Calculated properties

- Mo3Ni2Al4 (C222): SevenNet-l3i5 (machine-learned potential) E_form -0.1 eV per atom
- trigonal Al2InGa3N3P3 (P31m): LDA E_form -0.6 eV per atom
- Cu3Au-type Pt3In: PBEsol E_form -0.4 eV per atom
- monoclinic VRe7GeSi13 (Cm): PBE E_form -0.3 eV per atom